First-principles data

LiNbMnAl [F-43m, #216], start: r²SCAN by G0W0 from r²SCAN => G0W0 quasiparticle weight at the Fermi level (r2SCAN starting point) 0.66, G0W0 band narrowing at the Fermi level (r2SCAN starting point) -1 %, width of the occupied bands in r²SCAN-based single-shot GW 4.43 eV
CoAl2 [Fddd, #70], start: r²SCAN by G0W0 from r²SCAN => G0W0 quasiparticle weight at the Fermi level (r2SCAN starting point) 0.64, G0W0 band narrowing at the Fermi level (r2SCAN starting point) 25 %, width of the occupied bands in r²SCAN-based single-shot GW 11.50 eV
Na2Li4Ti4Te9 [P3m1], start: r²SCAN by G0W0 from r²SCAN => G0W0 quasiparticle weight at the Fermi level (r2SCAN starting point) 0.56, G0W0 band narrowing at the Fermi level (r2SCAN starting point) -20 %, width of the occupied bands in r²SCAN-based single-shot GW 5.86 eV